DFT-PBEsol predicts that Co13 Cu5 Y6 (R-3m) has a volume of 14 Å³ per atom.